Fr<sub>2</sub>RbBiF<sub>6</sub> in Fm-3m, cubic
functional: HSE12
hole mass (harmonic mean over directions): 1.769 m_e
shear modulus (Hill average): 10.16 GPa
Young's modulus (Hill average): 27.05 GPa
elastic constant C11: 56.43 GPa
elastic constant C12: 11.85 GPa
elastic constant C44: 5.63 GPa

In₂CdTeSSe₂ in P1
functional: mTASK
hole mass (harmonic mean over directions): 0.435 m_e

Ba<sub>3</sub>P<sub>2</sub>O<sub>2</sub>Se<sub>6</sub> in P-3m1, trigonal
functional: r2SCAN meta-GGA
remark: doubtful
hole mass (harmonic mean over directions): 0.657 m_e

PbMg<sub>2</sub>H<sub>6</sub> in P4/mmm, tetragonal
functional: vdW-DF-C09
hole mass (harmonic mean over directions): 0.979 m_e